| Compound | Space group | Case | Functional | Remark | Result |
|---|---|---|---|---|---|
| ZnGeP2 | P-4m2 | - | LDA | - | calculated electronic gap between occupied and empty levels 0.144 eV |
| InGaAlP<sub>3</sub> | P3m1, No. 156 | point defect Mg<sub>In</sub>, at a (0001) biaxial strain of +1% (ordered structure's axes), site fraction 1/4 | r2SCAN0 | - | calculated electronic gap between occupied and empty levels 0.000 eV |
| ordered GaAs<sub>0.6</sub>Sb<sub>0.4</sub> | Cm, No. 8 | point defect V<sub>Sb</sub><sup>0</sup> (site 2 of 2), 30-atom host supercell | PBE+D3 | - | calculated electronic gap between occupied and empty levels 0.000 eV |
| Cd<sub>5</sub>ZnSeTe<sub>5</sub> | P3m1, No. 156 | point defect Sb<sub>Te</sub> (site 4 of 5), 1 of 15 replaced | HSEsol | - | calculated electronic gap between occupied and empty levels 0.000 eV |
| MgZnO2 | R3m | Ni substituting for Zn, 1 in 7 | HSE03 | - | calculated electronic gap between occupied and empty levels 2.618 eV; total spin moment m<sub>s</sub> of the cell 2 μB; largest local magnetic moment (spin contribution) 1.737 μB |
| nickel monoxide | R-3m, No. 166 | point defect P<sub>O</sub>, 1 of 14 replaced | SCAN | - | calculated electronic gap between occupied and empty levels 0.000 eV |
| GaAl<sub>2</sub>P<sub>2</sub>As | P1, No. 1 | point defect Ga<sub>Al</sub><sup>0</sup> (site 2 of 4), 24-atom host supercell | PBE | - | calculated electronic gap between occupied and empty levels 1.464 eV |
| Mo2S3Se | Pmn21 | neutral S vacancy (site 3 of 3), 24-atom cell | LDA | - | calculated electronic gap between occupied and empty levels 0.085 eV |
| W3MoSSe7 | P3m1 | neutral W vacancy (site 3 of 3), 36-atom cell | r2SCAN+rVV10 | - | calculated electronic gap between occupied and empty levels 0.000 eV |
| double perovskite barium magnesium tungstate | - | point defect V<sub>O</sub><sup>0</sup>, 30-atom host supercell | r2SCAN | - | calculated electronic gap between occupied and empty levels 0.000 eV |
| SnSSe | P3m1 | As substituting for S (site 2 of 2), 1 in 8 | HSE06 | doubtful: the step to a band edge, which was taken from another method's bands, may not hold here | calculated electronic gap between occupied and empty levels 0.090 eV |
| SiSn | R-3m | Ga substituting for Si, 1 in 14 | LDA | - | calculated electronic gap between occupied and empty levels 0.000 eV |
| Ga<sub>3</sub>Sb<sub>2</sub>As | Imm2, No. 44 | point defect H<sub>i</sub><sup>0</sup>, 30-atom host supercell | PBE | - | calculated electronic gap between occupied and empty levels 0.000 eV |
| cobalt triantimonide skutterudite | - | point defect Pt<sub>Co</sub>, 1 of 8 replaced | PBEsol | - | calculated electronic gap between occupied and empty levels 0.000 eV |
| SnSi<sub>5</sub> | P3m1, No. 156 | point defect V<sub>Si</sub><sup>0</sup> (site 1 of 5), 24-atom host supercell | PBEsol | - | calculated electronic gap between occupied and empty levels 0.000 eV |
| Si3Ge2Sn | P3m1 | - | revPBE | - | calculated electronic gap between occupied and empty levels 0.077 eV |